PET-MAD-S 1.6 (machine-learned potential) predicts that MgZn7S6Se2 (P3m1, no. 156) has an energy of formation of -1.05 eV/atom.

DFT-LDA gives AgZr2 (Cmcm) (remark: doubtful: it includes the strain energy of another functional's geometry) an energy of formation of -0.01 eV/atom.

DFT-LDA gives NbMo3Se8 (Pmm2, no. 25) (remark: doubtful: it includes the strain energy of another functional's geometry) an energy of formation of -0.75 eV/atom.

PET-OMat-S (machine-learned potential) predicts that PdFePt3Ni3 (P-4m2, no. 115) has an energy of formation of -0.13 eV/atom.

GGA-PBE gives calcium zirconium oxide (Cm, no. 8) an energy of formation of -3.22 eV/atom. When CaZrO3 (Pnma) is measured, the formation enthalpy is -1765.2 kJ/mol (298 K).

DFT-LDA predicts that RbNiF3 (Pm-3m) has an energy of formation of -2.31 eV/atom.

SevenNet-0 (machine-learned potential) predicts that CoNi3Si4 (Pm) has an energy of formation of -0.54 eV/atom.

GGA-PBE predicts that GeSi5C5Sn (Cm) has an energy of formation of 0.29 eV/atom.

r2SCAN meta-GGA predicts that Nb3AsP2 (Cc, no. 9) has an energy of formation of -0.99 eV/atom.

PET-OMat-S (machine-learned potential) predicts that AuAgSn2 (Pmma, no. 51) has an energy of formation of -0.09 eV/atom.

revTPSS predicts that Ta2NbPN2 (Pm, no. 6) (remark: doubtful: it includes the strain energy of another functional's geometry) has an energy of formation of -0.82 eV/atom.

DFT-LDA gives In2Al3BN6 (Cm, no. 8) (remark: doubtful: it includes the strain energy of another functional's geometry) an energy of formation of -0.99 eV/atom.

GGA-PBEsol predicts that Zn4SnSe5 (I4/mmm) has an energy of formation of -0.38 eV/atom.

GGA-PBEsol predicts that CdSnP2 (R3m) has an energy of formation of -0.01 eV/atom. In the lab, CdSnP2 (I-42d) shows a formation enthalpy of -89.8 kJ/mol.

PBE+D3(BJ) gives SbNbCl8 (C2/m) an energy of formation of -1.02 eV/atom.

GGA-PBEsol predicts that HFeO2 (Pnma) has an energy of formation of -1.23 eV/atom. Experimentally, HFeO2 (α, goethite, Pnma) has a formation enthalpy of -133.6 kcal/mol.

GGA-PBEsol gives TiMg (P4/mmm) an energy of formation of 0.23 eV/atom.

rev-vdW-DF2 gives GeBi2Sb2Te7 (P3m1) an energy of formation of -0.16 eV/atom.

GGA-PBEsol gives Ga2NP (R3m) an energy of formation of -0.24 eV/atom.

DFT-LDA predicts that zincblende zinc(II) sulfide (remark: doubtful: it includes the strain energy of another functional's geometry) has an energy of formation of -0.91 eV/atom. As measured, it has a formation enthalpy of -202.9 kJ/mol (sphalerite, 298 K).

GGA-PBEsol predicts that LiZnH2 (P4/mmm, no. 123) has an energy of formation of -0.04 eV/atom.

MACE-MPA-0 (machine-learned potential) predicts that GaB6P7 (R3m, no. 160) has an energy of formation of -0.30 eV/atom.

GGA-PBEsol gives FeNiAgPb (P4mm, no. 99) an energy of formation of 0.43 eV/atom.

GGA-PBEsol gives NbRu (Cmmm, no. 65) an energy of formation of -0.06 eV/atom.

DFT-LDA predicts that Ta3VO10 (Pm) has an energy of formation of -2.99 eV/atom.

PBE+D3 predicts that SrCd2Si2 (P-3m1, no. 164) (remark: doubtful: it includes the strain energy of another functional's geometry) has an energy of formation of -0.01 eV/atom.

GGA-PBEsol predicts that Co3Pt3Cu2 (R3m, no. 160) (remark: doubtful: it includes the strain energy of another functional's geometry) has an energy of formation of 0.04 eV/atom.

GGA-PBE predicts that Cu3Au-type HfRh3 has an energy of formation of -0.73 eV/atom.

GGA-PBE predicts that Ni5Pd (P-3m1, no. 164) (remark: doubtful: it includes the strain energy of another functional's geometry) has an energy of formation of 0.09 eV/atom.

PET-OMat-S+D3(BJ) (machine-learned potential) predicts that GeSSe (P1, no. 1) has an energy of formation of -0.33 eV/atom.

GGA-PBEsol predicts that MgZnS2 (P3m1) has an energy of formation of -1.11 eV/atom.

GGA-PBEsol predicts that Si2CGe (P3m1, no. 156) has an energy of formation of 0.31 eV/atom.